DFT results

At the r2SCAN molecular dynamics level, one impact of a neutral 25 eV Ar atom on β-Si3N4(0001) carrying 6.0 nm⁻² NH2 and 6.0 nm⁻² NH, NH2-to-Cl exchanged at 6.0 nm⁻² (0° incidence, line of flight 0.08 Å from H located 0.7 Å above the top and 0.49 Å from N located 0.1 Å under the top, surface temperature 0 K) (remark: one trajectory, not a mean) shows a greatest recoil energy of any of the slab's N atoms of 4.81 eV, a greatest recoil energy of any of the slab's H atoms of 3.10 eV and a greatest recoil energy of any of the slab's Cl atoms of 0.53 eV.